First-principles data

[HSE06+D3(BJ)] monoclinic La4MoS2SeTe8 (space group Cm, #8) (remark: doubtful: it includes the strain energy of another functional's geometry): mixing enthalpy with respect to Amm2 La2SeSTe4 and Amm2 La2MoSTe4 = 3.248 meV/atom